Calculated properties

Ga2Li3Zn (space group I4_1/amd) by r2SCAN → smallest principal plasma frequency ħω_p 5.26 eV, solar absorptivity of a planar surface 38 %, −ε′/ε″ (800 nm) 2.85, 800 nm reflectivity 82 %, daylight transmittance at a film thickness of 10 nm 45 %, 800 nm reflectivity contrast between light polarizations 5 points